{"formula": "Si(OEt)4 adsorbed on bare Ta(110)", "case": "molecular adsorbate, areal density 0.81 nm⁻²", "xc": "vdW-DF2", "remark": "at best metastable, as a reacted form is lower in r2SCAN+rVV10", "shortest bond from adsorbate O to surface Ta [Å]": 2.14}